| formula | case | theory | remark | result |
|---|---|---|---|---|
| diamond(111) fully capped with H (one H per top C, 1.0 ML) | etch step (*C)2CH2 → the surface without it + CH2(g) (CH2 leaving; once the site has reacted with 1 H2), supercell cross-section 0.88 nm² | rev-vdW-DF2//r²SCAN+rVV10 | r2SCAN+rVV10 missed its lab check on desorption; the path was followed in a higher electronic state | desorption energy of the gas-phase product 0.22 eV |
| Si(100)-(2×1), with one F on each dimer atom | etch step (*Si)2(*SiF)SiF → the surface without it + SiF2(g) (SiF2 leaving, with its neighbour's F; doped with As; As in place of a subsurface Si, two bonds from the site), 1.18 nm² cell | r²SCAN+rVV10 | this method missed its lab check on desorption; for the first to leave a perfect terrace; for very heavy doping, and the dopant's effect is uncertain by about 0.1 eV | desorption energy of the gas-phase product 0.52 eV |
| hydroxylated alpha-Al2O3 (0001) surface with 15.3 bridging OH groups per square nanometre | reaction O-H* + Mn(EtCp)2 → O-Mn(EtCp)* + EtCpH (first ligand exchange), periodic surface cell, 1.37 nm² | r²SCAN+rVV10 | not checked against measurements | product desorption energy 0.81 eV |
| bare β-Si3N4(0001) | etch step *Si + *NH2 + HBr(g) → *Si-Br + NH3(g) (HBr turning NH2 into NH3; once the site has reacted with 2 HBr), 1.50 nm² cell | r²SCAN+rVV10 | not checked against measurements; a ligand bridges two atoms, which the equation doesn't show; includes a rearrangement after desorption; the surface is metastable, as it has a lower form | desorption energy of the gas-phase product 2.08 eV |
| α-cristobalite SiO2(101) slab with 4.9 single Si–OH groups per square nanometer of surface | reaction O-AlEt2* + H2 → O-AlHEt* + C2H6 (co-reactant's ligand exchange; following O-H* + AlEt3 → O-AlEt2* + C2H6; the grafted Al is bonded to one O and one OH of the surface), slab area 1.63 nm² per cell | RPBE//r²SCAN+rVV10 | not checked against measurements; includes a rearrangement after desorption | gaseous product desorption energy -0.65 eV |
| −3.0% in-plane-strained GaN(0001) surface covered with H apart from the reacting site | reaction NH3(g) + CH3* → NH2* + CH4(g) (exchange with a surface group; the molecule's H atom bonds to the surface group's C atom, and the rest of the molecule stays on the surface) at a surface Ga atom, three-quarters of the surface atoms H-terminated, an adjacent Ga among them, A = 0.99 nm² per cell | ωB97M-V//r²SCAN+rVV10 | not checked against measurements; includes a rearrangement after desorption | product desorption energy -0.18 eV |
| I-covered Ru(0001) (1.0 I atoms per nm² on the terrace) | etch step *RuI + *I → RuI2(g) (the Ru is an adatom, and takes I from the terrace), 1.01 nm^2 surface supercell | RPBE//r²SCAN+rVV10 | not checked against measurements; its electronic state is in doubt; the open-shell product is less sure | E_des of the gaseous product 4.21 eV |
| bare C-type (bixbyite) Y2O3(111) | etch step *OH + *OH → *O + H2O(g) (H2O forming from OH and a neighbouring OH; once the site has reacted with 2 HBr), supercell cross-section 1.94 nm² | RPBE//r²SCAN+rVV10 | not checked against measurements; a better way to the gas may need less | desorption energy of the gas-phase product 0.84 eV |
| fluorinated monoclinic ZrO2(-111) surface at a F coverage of 18.0 nm⁻² | ligand transfer F* + BBr3 → Br* + BFBr2, which hands Br to a top Zr atom (originally bonded to 5 F and 3 O), 1.33 nm^2 surface supercell | rev-vdW-DF2//r²SCAN+rVV10 | not checked against measurements; includes a rearrangement after desorption; the starting site has a lower form; the surface is metastable, as it has a lower form | E_des of the gaseous product -0.36 eV |
| Ge(111) covered by 1 ML H (one per top Ge atom) | etch step (*Ge)GeBr3 + Br(g) → *Ge• + GeBr4(g) (Br• breaking the last Ge-Ge back bond; once the site has reacted with 2 HBr), 1.25 nm^2 surface supercell | RPBE//r²SCAN+rVV10 | not checked against measurements; its electronic state is in doubt | E_des of the gaseous product -0.32 eV |